With DFT-r2SCAN, we obtain for Pt3Au on amorphous HfSiO4 (remark: a learned potential made the glass) a work function of the separated electrode of 5.30 eV and a W_sep (unrelaxed) of 0.596 J m⁻².
With r2SCAN+rVV10 with HSE06 band edges, we obtain for a Ti(10-11) [P6_3/mmc] contact on Sb2Se3(100) [Pnma] (remark: this method failed a lab check: a barrier's change between two metals on one substrate) an electron Schottky barrier of 0.326 eV and a hole Schottky barrier of 1.02 eV.
Calculations on NbRu(101) [P4/mmm] on a CsN3(112) [I4/mcm] substrate with r2SCAN+rVV10 yield a d_min (film–substrate) of 1.94 Å and an interface dipole Δ of 2.90 eV.
With r2SCAN+rVV10, we obtain for SrF2(111) [Fm-3m] on a Ge4As2Te7(0001) [R-3m] substrate a work of separation per unit area of 0.267 J m⁻², a d_min (film–substrate) of 3.65 Å and an interface dipole Δ of 0.146 eV.
With DFT-r2SCAN, we obtain for the ScAs/Si(111) interface a specific interface energy γi of 0.471 J m⁻².
Calculations on a BiAlO3/NaSbO3 heterostructure, pseudomorphic on LaAl0.5Ga0.5O3(001) with a dielectric-dependent hybrid with spin–orbit coupling yield a ΔEv (BiAlO3 relative to NaSbO3) of 1.75 eV, a calculated energy gap of BiAlO3 of 2.57 eV and a calculated energy gap of NaSbO3 of 3.76 eV.
Calculations on a Zn(0001) [P6_3/mmc] contact on MgO(100) [Fm-3m] with r2SCAN+rVV10 with HSE06 band edges (remark: this method failed a lab check: a barrier's change between two metals on one substrate) yield an electron Schottky barrier of 3.46 eV and a hole Schottky barrier of 3.23 eV.
Calculations on the MgBr2(0001) [P-3m1]/CdZnTe2(100) [P-4m2] [zincblende (110)] heterointerface with r2SCAN+rVV10 with HSE06 band edges yield a ΔEv (MgBr2 relative to CdZnTe2) of -2.59 eV and a ΔEc (MgBr2 relative to CdZnTe2) of 1.34 eV.
Calculations on a LaTa gate on amorphous Al2O3 with DFT-r2SCAN (remark: a learned potential made the glass; this method failed a lab check: effective work function on HfO₂) yield an effective gate work function φm,eff of 3.38 eV.
With r2SCAN+rVV10, we obtain for Fm-3m MgO(100) on Fm-3m KF(100) a work of separation per unit area of 0.329 J m⁻², a d_min (film–substrate) of 2.15 Å and an interface dipole Δ of 1.47 eV.
With r2SCAN+rVV10 with HSE06 band edges, we obtain for Cu(111) on La-ended La2SiO5(010) (X1 oxyorthosilicate structure) an electron Schottky barrier of 2.54 eV.
With r2SCAN+rVV10, we obtain for Fm-3m Cs2PtCl6(110) on Fd-3m Lu2Ti2O7(110) a work of separation per unit area of 0.532 J m⁻², a d_min (film–substrate) of 2.85 Å and an interface dipole Δ of 0.0688 eV.
With r2SCAN+rVV10, we obtain for BeGeN2 [Pna2_1, #33] an E_form of -0.81 eV/atom.
Calculations on Zn2Mn3Cr4SbSe3S5 [P31m, #157] with DFT-r2SCAN yield a mean atomic volume of 18.2 A^3/atom.
With DFT-r2SCAN, we obtain for Ta5CoSi2 [I4/mcm, #140] a density of 13.39 g/cm^3, an energy relative to competing phases of 134 meV per atom, a crystal binding energy relative to isolated atoms of 7.14 eV/atom and a density of states at the Fermi level of 0.46 per eV per atom.
Calculations on the NaBr(100) [Fm-3m]/InP(100) [F-43m] heterointerface with r2SCAN+rVV10 with HSE06 band edges yield a ΔEv (NaBr relative to InP) of -2.77 eV and a ΔEc (NaBr relative to InP) of 1.18 eV.
Calculations on the (01-16) surface plane of V4N [P3_121, #152] with DFT-r2SCAN yield a γ_surf of 2.16 J m⁻².
With r2SCAN+rVV10, we obtain for Cmcm CaSO4(100) on Pnma Ca2GeO4(101) a work of separation per unit area of 1.06 J m⁻², a d_min (film–substrate) of 2.24 Å and an interface dipole Δ of 2.12 eV.
With r2SCAN+rVV10, we obtain for Pm-3m LuPd(110) on P-4m2 Si3Ge(112) [diamond structure (110)] (remark: this method failed a lab check: work of separation) a work of separation per unit area of 2.56 J m⁻².
Calculations on Fm-3m HfN(100) on P63mc MgTe(10-10) with r2SCAN+rVV10 (remark: this method failed a lab check: work of separation) yield a work of separation per unit area of 0.750 J m⁻².
Calculations on Ni3N(10-11) [P6_322] on an AlSb(110) [F-43m] substrate with r2SCAN+rVV10 yield a d_min (film–substrate) of 2.34 Å and an interface dipole Δ of 0.111 eV.
With r2SCAN+rVV10 with HSE06 band edges, we obtain for a LaTe(100) [Fm-3m] contact on NaF(100) [Fm-3m] (remark: this method failed a lab check: a barrier's change between two metals on one substrate) an electron Schottky barrier of 1.40 eV and a hole Schottky barrier of 7.44 eV.
Calculations on N-ended MoN(11−20) (δ-MoN type) covered by Fe(110) with r2SCAN+rVV10 yield an interface separation energy of 2.80 J m⁻², a work of adhesion (lesser of the work of separation and twice the metal surface energy) of 2.80 J m⁻², a contact angle θ of 90.8 ° and an equilibrium interfacial distance d0 of 0.913 Å.
Calculations on the (111) surface plane of BeZnGa4SnGeP8 [P-42m, #111] with DFT-r2SCAN (remark: may be polar) yield a γ_surf of 1.10 J m⁻².